Simulation summary

Compound  Space group  Case  Functional  Remark  Result
rock-salt lithium chloride  Fm-3m  12 GPa  PW91  -  hole mass (harmonic mean over directions) 1.083 m_e
NaSi (sodium silicide)  C2/c  +0.8% (001) biaxial strain  DFT (PBE)  -  hole mass (harmonic mean over directions) 0.666 m_e
CdBaOTe  Cmcm  -  rev-vdW-DF2  -  hole mass (harmonic mean over directions) 0.329 m_e
InAl3O6  R3  -  r2SCAN meta-GGA  -  hole mass (harmonic mean over directions) 2.078 m_e
CaRbBr2I  Pmma  -  DFT-LDA  doubtful  hole mass (harmonic mean over directions) 1.052 m_e
Hf3PtS8  P2/m  -  PBE+D3(BJ)  -  hole mass (harmonic mean over directions) 0.606 m_e; shear modulus (Hill average) 22.22 GPa; Young's modulus (Hill average) 55.87 GPa; Poisson's ratio (Hill average) 0.257
TiSiC2  P3m1  3 GPa  DFT (PBE)  doubtful  hole mass (harmonic mean over directions) 0.700 m_e
ferruccite (NaBF4)  Cmcm  +3.6% shear strain between [010] and [001]  DFT (PBE)  doubtful  hole mass (harmonic mean over directions) 7.108 m_e
Si2N2O (disilicon dinitride oxide)  Cmc21  -  DFT (PBE)  -  hole mass (harmonic mean over directions) 2.323 m_e
TiSiO4 (titanium orthosilicate)  I41md  -0.75% (100) biaxial strain  DFT (PBEsol)  -  hole mass (harmonic mean over directions) 1.628 m_e
AlGa3In2P6  Cm  -  DFT (PBE)  -  hole mass (harmonic mean over directions) 0.249 m_e
GeHf2N4  Pm  -  LAK  doubtful  hole mass (harmonic mean over directions) 2.326 m_e
Sn2Ge2SeTe3  Cm  under uniaxial strain of +1.6% in the [001] direction  AM05  doubtful  hole mass (harmonic mean over directions) 0.096 m_e
Ga2BP3  Imm2  +3% biaxial strain in (001), no Poisson relaxation  RPBE  -  hole mass (harmonic mean over directions) 0.236 m_e
Ti2SnPb3O9  P4/mmm  -  PBE+U  doubtful  hole mass (harmonic mean over directions) 0.515 m_e
SnGeSi2O8  Imm2  +1.5% uniaxial strain along [010], other dimensions held  rSCAN  -  hole mass (harmonic mean over directions) 1.411 m_e